Simulation summary

## anatase HfO₂
DFT-PBEsol results
density ρ: 8.467 g cm⁻³
⟨dNN⟩: 2.048 Å
lattice parameter along the a axis: 3.973 Å
lattice parameter c: 10.46 Å
mean Hf-site bond distance (CN = 6): 2.071 Å
experimental value: HfO2 (tetragonal, P42/nmc): density = 10.01 g/cm³ (theoretical density)

## LaTe in P6₃/mmc
DFT (r2SCAN) results
density ρ: 6.325 g cm⁻³
⟨dNN⟩: 3.277 Å
lattice parameter along the a axis: 4.488 Å
lattice parameter c: 8.022 Å
mean Te-site bond distance (CN = 6): 3.277 Å
experimental value: LaTe (cubic, Fm-3m): density = 6.68 g/cm³ (theoretical density)

## LiTiTe₂ in P3̄m1
DFT-PBEsol results
density ρ: 5.774 g cm⁻³
⟨dNN⟩: 2.800 Å
lattice parameter along the a axis: 3.869 Å
lattice parameter c: 6.879 Å
mean Te-site bond distance (CN = 6): 2.819 Å

## ZnHgS2 in P-4m2
DFT-PBEsol results
density ρ: 6.203 g cm⁻³
⟨dNN⟩: 2.385 Å
mean separation ⟨d⟩ between zinc and its 4 closest neighbors: 2.336 Å
mean separation ⟨d⟩ between mercury and its 4 closest neighbors: 2.532 Å

## TaVSi in P3m1
DFT-PBEsol results
density ρ: 9.318 g cm⁻³
⟨dNN⟩: 2.501 Å
lattice parameter along the a axis: 3.122 Å
lattice parameter c: 5.487 Å
mean Si-site bond distance (CN = 6): 2.528 Å

## B1 InSb
DFT-PBEsol results
density ρ: 7.143 g cm⁻³
⟨dNN⟩: 3.018 Å
lattice parameter along the a axis: 6.037 Å
shortest In nearest-neighbor distance: 3.018 Å
experimental value: InSb (zincblende, F-43m): density = 5780 kg/m³ (298 K)

## CdMgSe₂ in R3m
DFT-PBEsol results
density ρ: 4.502 g cm⁻³
⟨dNN⟩: 2.588 Å
lattice parameter along the a axis: 4.259 Å
lattice parameter c: 20.76 Å
mean Mg-site bond distance (CN = 4): 2.578 Å

## Mg₃Al₅ in Amm2
DFT-PBEsol results
density ρ: 2.371 g cm⁻³
⟨dNN⟩: 2.887 Å
lattice parameter along the a axis: 4.807 Å
unit-cell edge length b: 5.924 Å
lattice parameter c: 10.22 Å
mean separation ⟨d⟩ between magnesium and its 12 closest neighbors: 2.961 Å

## W₂Nb in I4/mmm
DFT-PBEsol results
density ρ: 15.72 g cm⁻³
⟨dNN⟩: 2.744 Å
lattice parameter along the a axis: 3.182 Å
lattice parameter c: 9.605 Å
mean Nb-site bond distance (CN = 8): 2.780 Å

## MoAl2 in P4/mmm
DFT-PBEsol results
density ρ: 4.437 g cm⁻³
⟨dNN⟩: 2.645 Å
lattice parameter along the a axis: 4.523 Å
lattice parameter c: 2.742 Å
mean Mo-site bond distance (CN = 10): 2.664 Å

## SbPS₄ in I4̄
DFT-PBEsol results
density ρ: 3.383 g cm⁻³
⟨dNN⟩: 2.169 Å
lattice parameter along the a axis: 6.237 Å
lattice parameter c: 7.090 Å
mean Sb-site bond distance (CN = 4): 2.728 Å

## NaMoO2 in R-3m
DFT-PBEsol results
density ρ: 6.129 g cm⁻³
⟨dNN⟩: 2.161 Å
lattice parameter along the a axis: 2.824 Å
lattice parameter c: 17.77 Å
mean Mo-site bond distance (CN = 6): 2.119 Å
experimental value: a = 2.92, c = 17.12 Å (α-NaFeO2 type)

## half-Heusler HfPtGe in F-43m, +1.6% uniaxial strain along [001]
DFT-PBEsol results
density ρ: 12.92 g cm⁻³
⟨dNN⟩: 2.651 Å
d_min(Pt–first shell): 2.651 Å
longest Pt–neighbour distance in the first coordination sphere: 2.651 Å
mean strain normal to the load axis: -0.584 %

## In₂PN in R3m
DFT-PBEsol results
density ρ: 5.658 g cm⁻³
⟨dNN⟩: 2.267 Å
lattice parameter along the a axis: 3.819 Å
lattice parameter c: 19.14 Å
mean N-site bond distance (CN = 4): 2.252 Å

## KLi₃Br₄ in Pm3̄m
DFT-PBEsol results
density ρ: 3.165 g cm⁻³
⟨dNN⟩: 2.920 Å
lattice parameter along the a axis: 5.839 Å
mean separation ⟨d⟩ between lithium and its 6 closest neighbors: 2.920 Å
mean separation ⟨d⟩ between potassium and its 6 closest neighbors: 2.920 Å

## normal spinel MgAl₂O₄, under biaxial strain of -4.5% in the (001) plane
DFT-PBEsol results
density ρ: 3.707 g cm⁻³
⟨dNN⟩: 1.883 Å
d_min(O–first shell): 1.877 Å
longest O–neighbour distance in the first coordination sphere: 1.954 Å
(001) out-of-plane strain: 4.963 %
experimental value: unstrained MgAl2O4 (spinel, Fd-3m): density = 3.6 g/cm³ (298 K)

## AlAs, under biaxial strain of -0.75% in the (110) plane
DFT-PBEsol results
density ρ: 3.732 g cm⁻³
⟨dNN⟩: 2.447 Å
d_min(As–first shell): 2.447 Å
longest As–neighbour distance in the first coordination sphere: 2.455 Å
(110) out-of-plane strain: 0.494 %
experimental value: unstrained AlAs (zincblende, F-43m): density = 3.7 g/cm³ (298 K)

## Cs4HF3 in Pm-3m
DFT-PBEsol results
density ρ: 4.527 g cm⁻³
⟨dNN⟩: 3.001 Å
lattice parameter along the a axis: 6.003 Å
mean separation ⟨d⟩ between fluorine and its 6 closest neighbors: 3.001 Å
mean separation ⟨d⟩ between hydrogen and its 6 closest neighbors: 3.001 Å

## CSi₃ in R3m
DFT-PBEsol results
density ρ: 2.825 g cm⁻³
⟨dNN⟩: 2.012 Å
lattice parameter along the a axis: 3.295 Å
lattice parameter c: 18.06 Å
mean C-site bond distance (CN = 4): 1.962 Å

## Ti2CN in P4/mmm, 1 + 1 superlattice
DFT-PBEsol results
density ρ: 5.282 g cm⁻³
⟨dNN⟩: 2.123 Å
lattice parameter along the a axis: 3.002 Å
lattice parameter c: 4.247 Å
mean separation ⟨d⟩ between carbon and its 6 closest neighbors: 2.123 Å
mean separation ⟨d⟩ between nitrogen and its 6 closest neighbors: 2.123 Å

## MgAlSi in P4/nmm
DFT-PBEsol results
density ρ: 2.462 g cm⁻³
⟨dNN⟩: 2.627 Å
lattice parameter along the a axis: 3.980 Å
lattice parameter c: 6.759 Å
mean Mg-site bond distance (CN = 13): 3.119 Å

## Sc₂AlN₃ in P3m1
DFT-PBEsol results
density ρ: 3.397 g cm⁻³
⟨dNN⟩: 1.990 Å
lattice parameter along the a axis: 3.305 Å
lattice parameter c: 8.211 Å
mean Sc-site bond distance (CN = 4): 2.067 Å

## YGaPb in F4̄3m
DFT-PBEsol results
density ρ: 7.646 g cm⁻³
⟨dNN⟩: 2.955 Å
lattice parameter along the a axis: 6.824 Å
mean Ga-site bond distance (CN = 8): 2.955 Å

## MoGeC₂ in R3m
DFT (r2SCAN) results
density ρ: 6.400 g cm⁻³
⟨dNN⟩: 1.991 Å
lattice parameter along the a axis: 3.187 Å
lattice parameter c: 17.04 Å
mean Ge-site bond distance (CN = 4): 1.980 Å

## CdZnTe₂ in P3m1
DFT-PBEsol results
density ρ: 5.785 g cm⁻³
⟨dNN⟩: 2.682 Å
lattice parameter along the a axis: 4.424 Å
lattice parameter c: 7.332 Å
mean Zn-site bond distance (CN = 4): 2.668 Å

## RhSe₂ in P4₂/mnm
DFT-PBEsol results
density ρ: 7.169 g cm⁻³
⟨dNN⟩: 2.431 Å
lattice parameter along the a axis: 5.584 Å
lattice parameter c: 3.876 Å
mean Se-site bond distance (CN = 3): 2.451 Å
experimental value: RhSe2 (pyrite, Pa-3): density = 8.012 g/cm³ (powder, X-ray density)

## GaAlP2 in R3m
DFT-PBEsol results
density ρ: 3.252 g cm⁻³
⟨dNN⟩: 2.360 Å
lattice parameter along the a axis: 3.855 Å
lattice parameter c: 18.88 Å
mean Ga-site bond distance (CN = 4): 2.360 Å

## YLuPt₂Sb₂ in P4̄m2
DFT-PBEsol results
density ρ: 10.90 g cm⁻³
⟨dNN⟩: 2.805 Å
mean separation ⟨d⟩ between yttrium and its 4 closest neighbors: 2.829 Å
mean separation ⟨d⟩ between lutetium and its 4 closest neighbors: 2.793 Å

## NaLi₇Se₄ in P4̄3m
DFT-PBEsol results
density ρ: 2.871 g cm⁻³
⟨dNN⟩: 2.598 Å
lattice parameter along the a axis: 6.074 Å
mean separation ⟨d⟩ between lithium and its 4 closest neighbors: 2.617 Å
mean separation ⟨d⟩ between sodium and its 4 closest neighbors: 2.728 Å

## RhCuAl₂ in P4/mmm
DFT-PBEsol results
density ρ: 7.022 g cm⁻³
⟨dNN⟩: 2.566 Å
lattice parameter along the a axis: 2.962 Å
lattice parameter c: 5.941 Å
mean Cu-site bond distance (CN = 8): 2.564 Å

## InGaN₂ in P3m1
DFT-PBEsol results
density ρ: 6.608 g cm⁻³
⟨dNN⟩: 1.993 Å
lattice parameter along the a axis: 3.351 Å
lattice parameter c: 5.493 Å
mean Ga-site bond distance (CN = 4): 1.998 Å

## LaB₆ in Pm3̄m, under biaxial strain of -1.6% in the (001) plane
DFT-PBEsol results
density ρ: 4.952 g cm⁻³
⟨dNN⟩: 1.824 Å
d_min(B–first shell): 1.619 Å
longest B–neighbour distance in the first coordination sphere: 1.744 Å
(001) out-of-plane strain: 0.183 %
experimental value: unstrained LaB6 (cubic, CsCl type, Pm-3m): density = 4.72 g/cm³